Calculated properties

With r²SCAN+rVV10//rev-vdW-DF2, we obtain for the reaction H2O2* → OOH* + H* on Rh(111) precovered with 11.9 O per nm² (1.01 nm² cell) (remark: not checked against measurements; the layer rearranges into a higher form than its reference, and a lower one may exist; an adsorbed state may be short-lived; the slab's lower magnetic state isn't used) a reaction energy for separately adsorbed reactants and products of 0.94 eV.
With rev-vdW-DF2, we obtain for the reaction Ru(acac)2(CO)2* + O* → Ru(acac)2(CO)* + CO2* on Ru(10-11) (acac: acetylacetonate) (remark: this method puts whole depositions too far uphill) a reaction energy for separately adsorbed reactants and products of 0.31 eV.
Calculations on Al(C₂H₅)Cl₂(ads) → AlCl₂(ads) + C₂H₅(ads) on Al-terminated ZrAl3-type ZrAl₃(110) with optB88-vdW//rev-vdW-DF2 (remark: this method puts whole depositions too far uphill) yield a reaction energy for separately adsorbed reactants and products of 0.32 eV.
With rev-vdW-DF2, we obtain for bond scission in adsorbed C₂H₄ to give 2 CH₂* on Ir(100) (remark: not checked against measurements) a reaction energy for separately adsorbed reactants and products of -0.02 eV.
Calculations on the reaction Al(CH3CH(CH2)CH3)(dmap)* → Al(dmap)* + CH3CH(CH2)CH3* on Al-terminated NiAl(100) (dmap: 1-dimethylamino-2-propoxide) with RPBE//rev-vdW-DF2 (remark: this method puts whole depositions too far uphill) yield a reaction energy for separately adsorbed reactants and products of -0.39 eV.
With optB88-vdW//rev-vdW-DF2, we obtain for the surface dissociation step CH₂CCH* + * → CHCCH* + H* on Al/Ru-terminated RuAl(110) (remark: not checked against measurements) a reaction energy for separately adsorbed reactants and products of 0.26 eV.